Computed values

At the AM05 level, Hf2TiMoN2 (Amm2, orthorhombic) shows a calculated band gap of 0.00 eV.